DFT results

BiNO2F6 (Cmmm) by HSE06+D3 -> lattice parameter b 6.966 angstrom, cell parameter along the c axis 5.777 angstrom, mass per unit volume 4.150 g cm⁻³, ⟨dNN⟩ 1.732 angstrom
C₈H₁₂S₄ (P1̄, triclinic) by rVV10 (remark: doubtful) -> lattice parameter b 6.685 angstrom